Q: What does DFT-r2SCAN give for Ti2Mo5 (C2/m)?
A: The mean distance from the Ti site to its 14 nearest neighbours is 2.917 Å.